DFT results

| compound | case | theory | remark | Q_Bader of O (ground state) [e] | final-state partial charge on O from Bader analysis, including the charge of the core hole [e] |
|---|---|---|---|---|---|
| α-cristobalite SiO2(101) surface with 4.9 single silanol groups per nm² | surface O atom (bonded to Si, and to Hf of the adsorbate; 0.4 Å below the adsorbate-free surface's top heavy atom) beside the adsorbed product of the step O-Hf(OiPr)3* + H2O → O-Hf(OH)(OiPr)2* + iPrOH (earlier: Hf(OiPr)4 monomer binds at O-H and loses OiPr as iPrOH), adsorption density 0.61 nm⁻² | r2SCAN on r2SCAN+rVV10 geometries | the product may have lower forms | -1.45 | -0.83 |